Calculated properties

Task: estimate the hybrid DFT (HSE06) result for V2W3N5 [P-6m2].
Answer: calculated electronic band gap 0.00 eV

Q: What does DFT (r2SCAN) give for Pd5Ga [P-62m]?
A: The density is 11.29 g cm⁻³, the mean distance to the closest neighbouring atom is 2.730 angstrom, the lattice parameter a is 4.760 angstrom, the lattice parameter c is 4.510 angstrom and the average distance from the Ga site to its 12 nearest neighbors is 2.747 angstrom.

Q: What does DFT-LDA give for SnPb3Se3Te [R3m]?
A: The average volume per atom is 30.2 A^3/atom.

Q: What does hybrid DFT (HSE06) give for RbInSe [Cmcm] (+2% strain along [010], no Poisson relaxation)?
A: The calculated smallest valence-to-conduction band gap at the same k-point is 0.344 eV, the E_strained − E_unstrained is 1.721 meV atom⁻¹ and the uniaxial normal stress (compression negative) is 0.762 GPa.

Q: What does DFT (r2SCAN) give for BaGeTeO6 [P-6c2]?
A: The mh* (harmonic average over directions) is 1.712 m₀.

Task: estimate the PET-OMat-S (machine-learned potential) result for W6IrAl [Pm-3] (remark: without LO-TO splitting).
Answer: highest-frequency Γ mode without LO–TO splitting 335 cm⁻¹

Task: estimate the DFT (PBEsol) result for Ba4SiGeS4Se4 [Pm] (-0.75% [010] uniaxial strain) (remark: without LO-TO splitting).
Answer: highest-frequency Γ mode without LO–TO splitting 514 cm⁻¹

Q: What does GFN1-xTB (tight binding) give for Si5C3Ge2 [I-4m2]?
A: The compression modulus is 144 GPa.

Task: estimate the r2SCAN+rVV10 result for CaCsSCl [R3m].
Answer: min. optical phonon freq. at Γ (imag. as negative) 75.29 cm⁻¹

Q: What does DFT (r2SCAN) give for Sc3Cu2Al [P4/mmm]?
A: The average DOS within approximately ±0.2 eV of the Fermi level is 0.594 states/eV per atom, the Drude plasma energy ħω_p averaged over directions is 4.170 eV, the Drude ħω_p (ab-plane component) is 4.512 eV, the c-axis unscreened plasma energy is 3.382 eV, the direction-averaged ρλ is 12.85 10⁻¹⁶ Ω m² and the basal-plane ρλ is 11.22 10⁻¹⁶ Ω m².

Task: estimate the DFT-LDA result for HgCdSSe [P63mc].
Answer: min. optical phonon freq. at Γ (imag. as negative) 21.24 cm⁻¹

Q: What does rVV10 give for 3R-MoS2 [R3m] (+3.6% shear strain between [1-100] and [0001])?
A: The calculated smallest valence-to-conduction band gap at the same k-point is 1.607 eV.

Q: What does GFN1-xTB (tight binding) give for Al2PAs [R-3m]?
A: The min. optical phonon freq. at Γ (imag. as negative) is 85.30 cm⁻¹.

Task: estimate the DD-r2SCANH+SOC result for Bi2Te2O7 [C2/m].
Answer: calculated electronic band gap 4.26 eV

Q: What does r2SCAN+D3(BJ) give for K2AuCuS2 [C2/m]?
A: The static dielectric constant κ is 8.1.

Q: What does MEAM (force field) give for Mn5Fe3 [R32] (remark: doubtful: the cell and its end members may not have kept one structure)?
A: The mixing energy relative to Mn and Fe in the Pm-3n structure is -37.17 meV atom⁻¹.

Q: What does r2SCAN+rVV10 give for MgNi4Sb [F-43m]?
A: The average volume per atom is 13.0 A^3/atom.

Q: What does DFT (r2SCAN) give for Zn6Se5O [Pm]?
A: The E_f is -0.88 eV per atom.

Task: estimate the DFT-LDA result for Al5P2As3 [I-4m2].
Answer: mh* (harmonic average over directions) 0.296 m₀

Q: What does r2SCAN+D3(BJ)-ATM+SOC give for SrGaAlS4 [P4/nbm]?
A: The average volume per atom is 23.4 A^3/atom.

Task: estimate the DFT (PBEsol) result for Ba2SrCaS4 [P2/m] (remark: doubtful).
Answer: effective mass of electrons 0.42 m₀

Q: What does DFT (r2SCAN) give for YHf2B6 [P6/mmm]?
A: The compression modulus is 226 GPa.

Experiment gives unstrained BeO (P63mc) a static permittivity of 6.5 (298 K).
Task: estimate the r2SCAN+D3(BJ) result for BeO [P42/mnm] (ε_biax = +3% in the (110) plane).
Answer: static dielectric constant κ 7.2

Task: estimate the DFT (PBEsol) result for PdCu2In [P4/mmm].
Answer: elastic stiffness coefficient c13 130.6 GPa, elastic stiffness coefficient c33 169.4 GPa, elastic stiffness coefficient c44 70.93 GPa, Drude plasma energy ħω_p averaged over directions 6.915 eV, Drude ħω_p (ab-plane component) 7.303 eV and c-axis unscreened plasma energy 6.065 eV

Q: What does hybrid DFT (HSE06) give for TaNbAs2 [Pc]?
A: The E_f is -0.80 eV per atom.

Task: estimate the MS0 result for Pb3Sn2S3Se2 [R3m] (under 1 GPa pressure).
Answer: average volume per atom 26.3 A^3/atom

Q: What does CAM-B3LYP give for NaCa2TaO5 [Immm]?
A: The compression modulus is 122 GPa.

Q: What does OFR2 give for Zn4TeS3 [Pm]?
A: The effective mass of electrons is 0.19 m₀.

Q: What does optB88-vdW give for Cd4S2SeTe [Cm]?
A: The min. optical phonon freq. at Γ (imag. as negative) is 16.59 cm⁻¹.

Task: estimate the SG4 result for Ba2AlTaO6 [Fm-3m] (remark: without LO-TO splitting).
Answer: highest-frequency Γ mode without LO–TO splitting 782 cm⁻¹

Q: What does vdW-DF2 give for BiGaO2S [P4mm]?
A: The min. optical phonon freq. at Γ (imag. as negative) is 97.32 cm⁻¹.

Q: What does DFT (PBEsol) give for CrFe2Pd2 [I4/mmm] (remark: doubtful)?
A: The calculated electronic band gap is 0.00 eV.